Simulation summary

When SiO₂ (space group P3₁21) (α-quartz structure, in tension along [10-11], other stresses relaxed) is calculated with r2SCAN meta-GGA (remark: the indices depend on the axes' setting, which may be turned 180° about c from the usual one), the transverse strain along [-12-10] at 27.5% tensile strain is -7.4 %, the transverse strain along [-12-10] at 30% tensile strain is -8.0 %, the transverse strain along [-12-10] at 32.5% tensile strain is -8.3 %, the transverse strain along [-12-10] at 35% tensile strain is -8.7 % and the transverse strain along [-12-10] at 37.5% tensile strain is -8.8 %.
We ran r²SCAN+rVV10 on pyridine adsorbed on fluorinated monoclinic ZrO2(-111), with 18.0 F per nm² (coverage 0.75 per nm², intact) (remark: not checked against measurements; the surface is metastable, as it has a lower form; a bond of the surface opens) and found that its adsorption energy E_ads (negative = exothermic) is -1.39 eV.
We ran ωB97X-D3(BJ) on gaseous ZrCl(OH)3⁻ (doublet, anion of: chlorotrihydroxozirconium) (remark: the ion is at best metastable) and found that its ZPE is 1.038 eV, its smallest harmonic wavenumber is 59 1/cm and its maximum harmonic wavenumber ν̃_max is 3989 1/cm.
We ran HSE06-D3(BJ)//r²SCAN+rVV10 on a neutral Si atom on Ga's site in clean GaN(10-10), strained by +3.0% in its plane (1.40 nm² cell) (remark: r2SCAN+rVV10 missed its lab check; its electronic state is in doubt; may include the trapping of the dopant's carrier) and found that its segregation energy from the sixth atomic layer to the top atomic layer, negative if favourable is -0.23 eV, its segregation energy from the sixth atomic layer to the second atomic layer, negative if favourable is -1.05 eV, its segregation energy from the sixth atomic layer to the third atomic layer, negative if favourable is -0.16 eV and its segregation energy from the sixth to the fourth atomic layer, negative if favourable is -0.22 eV.
When a surface Al atom (bonded to 8 Al, and to F of the adsorbate; 0.2 Å above the adsorbate-free surface's top heavy atom; one of 2 alike) beside the adsorbed product of the step MoF6 → MoF5* + F* on bare Al(111) (coverage 0.91 per nm²) is calculated with PBEsol ΔSCF on r²SCAN+rVV10 geometries (remark: its lab check passed, but had no case like this; the product may have lower forms), the Al 2p3/2 binding energy (referenced to the Fermi level, calibrated to one measured line) is 73.16 eV and the Al 2p3/2 core-level shift with respect to the substrate line is 0.52 eV.
When a 4-atom Rh cluster on hydroxylated α-Al2O3(0001), with 15.3 bridging OH per nm² (lowest form found, unreacted with the surface) is calculated with r²SCAN+rVV10 (remark: this method missed its lab check), the E_b = [n E_adatom/slab − E_cluster/slab − (n − 1) E_slab]/n is 1.79 eV, the adatom detachment energy (one atom, final state an isolated adatom) is 2.83 eV, the E/atom above the bulk metal is 2.89 eV, the binding energy per atom relative to free atoms (positive = bound) is 2.90 eV and the dissociation energy into adsorbed 2-atom and 2-atom clusters is 3.54 eV.
When gaseous YCl3(SMe2)⁻ (doublet, in loosely held pieces, anion of: trichloro(dimethyl sulfide)yttrium) is calculated with ωB97X-D3(BJ), the Hirshfeld charge on Y is 0.45 e, the partial charge per Cl atom (Hirshfeld) is -0.38 e, the Hirshfeld N_α − N_β for the Y atom is 0.05, the lowest integrated spin density on a single Cl atom (Hirshfeld partitioning) is 0.00 and the highest chlorine atomic spin population (Hirshfeld) is 0.01.
When LiAg2Ge (space group Fm-3m) is calculated with r2SCAN meta-GGA (remark: not checked against measurements), the percentage Ge p character of the projected density of states at the Fermi level is 58 %.
When dissociation of adsorbed AlH(CH₃)F into Al(CH₃)F* and H* on Al-terminated Al₃Ta(110) is calculated with harmonic transition-state theory on optB88-vdW//rev-vdW-DF2 (remark: the same calculation in rev-vdW-DF2 missed its lab check on barriers), the log10 k_fwd (s⁻¹) at 200 °C is 6.9, the log10 k_fwd (s⁻¹) at 300 °C is 8.2, the log10 k_fwd (s⁻¹) at 400 °C is 9.1 and the log10 of the reaction probability per incident gas molecule at 300 °C is 0.0.
When an O atom (bonded to 4 In at 2.10 to 2.26 Å) in In-Ga-Zn oxide (amorphous, 4:1:1 metal atomic ratio) (defect-free, quenched sample 2) is calculated with LAK on r²SCAN geometries (remark: such values missed their lab check; a learned potential made the glass), the ¹⁷O NMR quadrupolar coupling parameter C_Q is 2.87 MHz.
We ran r2SCAN meta-GGA on wurtzite GaN with Mg on 16.7% of the cation sites and Zr on 16.7% of the cation sites (stress-free, one quasi-random Ga32Mg8Zr8N48 cell, lowest unconstrained path found for polarization reversal in 48 formula units) (remark: not checked against measurements) and found that its polarization reversal barrier is 85.3 meV per formula unit.
We ran RPBE//rev-vdW-DF2 on CCH₂CH₂CCCH₂CHC(ads) → CCH₂CH₂CCCHCHC(ads) + H(ads) on the Ir(111) surface and found that its barrier height from the adsorbed reactant to the transition state is 1.12 eV.
When diffusion of interstitial Zn in MoSi₂ (space group I4/mmm) is calculated with PBEsol on r²SCAN geometries (remark: not checked against measurements; may not be converged with the cell's size), the transition-state solution energy of Zn, highest saddle, vs. elemental bulk Zn is 7.11 eV.
We ran HSE06 (partly with r²SCAN force constants) + T-matrix and Boltzmann transport on Cr at the C position in 4H-SiC (4H polytype, quasi-cubic (k) C site, charge +1, 3 unpaired electrons, Cr relaxed off the site, like an interstitial beside a vacancy, no free-carrier scattering, 1e20 defects/cm³, averaged over directions) (remark: the same calculation in r2SCAN missed its lab check on dopants that give free carriers; the defect's scattering is probably a little low; leaves out scattering by the defect's spin or reorientation; from a small supercell, whose images affect the defect strongly) and found that its decrease in the lattice contribution to the thermal conductivity at 300 K is 66 % and its additional thermal resistivity at 300 K is 4.2 m K/kW.
We ran ωB97M-V/SMD//B3LYP-D4 with no outer waters on [Au(NH₃)(OH)] dissolved in water (linear, singlet) and found that its partial charge on Au from IAO population analysis is 0.45 e, its intrinsic atomic orbital charge on the ammonia ligand is 0.25 e, its q_IAO(OH ligand) is -0.70 e and its partial charge on the most positive H atom from intrinsic atomic orbital analysis is 0.378 e.
When the reaction Ru(EtCp)2 → C14H17Ru* + H* (by C-H scission, and then H2O leaves to the gas, taking the surface's OH with it; Ru(EtCp)2 = bis(ethylcyclopentadienyl)ruthenium) on Cu2O(100) with 5.6 bridging OH per nm² (a model of copper's native oxide) (1.43 nm² cell, gas at 10 Pa) is calculated with transition-state theory on rev-vdW-DF2//r²SCAN+rVV10 (remark: this method missed its lab check on sticking probabilities), the activation energy for reaction out of the adsorbed state from the Arrhenius equation at 250 °C is 1.44 eV, the log10(k/s⁻¹) from the adsorbed state at 250 °C is -0.4, the log10(k_rev/s⁻¹) at 250 °C is 0.8 and the log10 γ (γ = reaction probability per collision) at 250 °C is -10.7.